DFT results

La₄AuSeS₂ (space group P2/m, monoclinic) by r²SCAN+rVV10 -> DOS(E_F) (with SOC) 0.81 per eV per atom
Pd₆Te (space group R3̄m, rhombohedral) by DFT-r2SCAN -> DOS(E_F) (with SOC) 0.68 per eV per atom
CaSn₅ (space group Immm, orthorhombic) by DFT-r2SCAN -> DOS(E_F) (with SOC) 0.41 per eV per atom
BaAg2SnTe4 (space group I222) by r²SCAN+rVV10 -> DOS(E_F) (with SOC) 0.03 per eV per atom
Hf₂ZrPt₂ (space group P4/mbm, tetragonal) by DFT-r2SCAN -> DOS(E_F) (with SOC) 0.89 per eV per atom, spin-orbit-corrected cohesive energy E_coh 6.52 eV per atom
Ba5Ag2Au5 (space group C2/m) by DFT-r2SCAN -> DOS(E_F) (with SOC) 0.48 per eV per atom
ZnAuO₂ (space group R3̄m, rhombohedral) by DFT-r2SCAN -> DOS(E_F) (with SOC) 0.64 per eV per atom
La₂Au₆Al₃ (space group R3̄c, rhombohedral) by DFT-r2SCAN -> DOS(E_F) (with SOC) 0.49 per eV per atom
Ta2RuB2 (space group P4/mbm) by DFT-r2SCAN -> DOS(E_F) (with SOC) 0.34 per eV per atom, spin-orbit-corrected cohesive energy E_coh 7.43 eV per atom
RhPd3Sn2 (space group Pmc21) by DFT-r2SCAN -> DOS(E_F) (with SOC) 0.25 per eV per atom
Ba₃BiRh₂O₉ (space group P3̄m1, trigonal) by DFT-r2SCAN -> DOS(E_F) (with SOC) 0.24 per eV per atom
Er2Au (space group Pnma) by DFT-r2SCAN -> DOS(E_F) (with SOC) 0.72 per eV per atom
CePtSi (space group I4₁md, tetragonal) by DFT-r2SCAN -> DOS(E_F) (with SOC) 1.14 per eV per atom
Ag₂V₃SbS₆ (space group Amm2, orthorhombic) by DFT-r2SCAN -> DOS(E_F) (with SOC) 0.55 per eV per atom
Ca₂Ni₄GeSb₃ (space group P4̄m2, tetragonal) by DFT-r2SCAN -> DOS(E_F) (with SOC) 0.52 per eV per atom
TaMnPt₆ (space group P4/mmm, tetragonal) by DFT-r2SCAN -> DOS(E_F) (with SOC) 0.48 per eV per atom, spin-orbit-corrected cohesive energy E_coh 5.87 eV per atom